First-principles data

At the r2SCAN+rVV10 level, the etch step (*N)2(*NH)SiF + HF(g) + HF(g) → (*N)(*NH)SiF2 + *NH + HF(g) (HF breaking the Si-N back bond (to *N), with a second HF as the proton's relay) on (0001) face of beta-Si3N4 bearing 6.0 fluorine atoms and 6.0 NH groups per square nanometer (cell area 1.50 nm²) (remark: not checked against measurements) shows a co-adsorption energy of the two reactant molecules (negative if bound) of -0.79 eV.

According to HSE06-D3(BJ)//r2SCAN+rVV10 with a ωB97M-V cluster correction, the etch step (*Ge)(*GeH)(*Si)Si(OH) + H2O(g) + H2O(g) → (*Ge)(*Si)Si(OH)2 + *GeH2 + H2O(g) (H2O breaking the Si-Ge dimer bond, with a second H2O as the proton's relay) on (100) surface of Si0.5Ge0.5 in the 2×1 reconstruction with one H at each end of every dimer (central Si, starting bonds to O/Si/Ge/Ge = 1.66/2.36/2.40/2.46 Å, dissociation of the 2.46 Å bond, 1.22 nm² per cell) (remark: not checked against measurements; one random arrangement of the alloy) has a co-adsorption energy of the two reactant molecules (negative if bound) of -0.83 eV, a reaction energy from separated reactants to separated products of -1.10 eV, a ΔE (separated reactants → adsorbed products) of -1.30 eV and a desorption energy E_des of the volatile product of 0.20 eV.

At the ωB97M-V//r2SCAN+rVV10 level, the reaction O-V(NMe2)3* + H2O + H2O → O-V(NMe2)2(OH)* + HNMe2 + H2O (co-reactant's ligand exchange; following O-H* + V(NMe2)4 → O-V(NMe2)3* + HNMe2; the grafted V is bonded to one O of the surface) on α-cristobalite SiO2(101) surface with a single-silanol density of 4.9 nm⁻² (1.63 nm² supercell) (remark: not checked against measurements; the reference surface isn't in its lowest form; the reference surface relaxed to a lower form) shows a co-adsorption energy of both molecules before reaction, negative if bound of -0.53 eV, a reaction energy from separated reactants to separated products of -0.11 eV, an overall reaction energy at the best site found, separated reactants to separated products of -0.39 eV, a ΔE_rxn from the separated reactants to the adsorbed products, prior to desorption of -1.14 eV and an overall ΔE for desorbing the two volatile by-products of 1.03 eV.

According to r2SCAN+rVV10, the etch step (*NH)2(*O)Si(OH) + HF(g) + HF(g) → (*NH)(*O)SiF(OH) + *NH2 + HF(g) (HF breaking the Si-N back bond, with a second HF as the proton's relay) on a-Si2N2O (1.7 NH2 nm⁻², 3.4 OH nm⁻², 3.4 NH nm⁻²) (attack on the 1.73 Å bond of the Si with pre-reaction bonds to O (1.62, 1.66 Å) and N (1.70, 1.73 Å), in a cell of 1.18 nm²) (remark: not checked against measurements; one patch of a glass that a learned potential made; one site of one small amorphous model; the surface is metastable, as it has a lower form) has a co-adsorption energy of the two reactant molecules (negative if bound) of -1.78 eV.